Ba2Ni3PdP8 [P-4m2] by PBEsol (remark: doubtful: the cell and its end members may not have kept one structure) → formation energy referenced to the I4/mmm phases of BaPd2P4 and BaNi2P4 5.975 meV/atom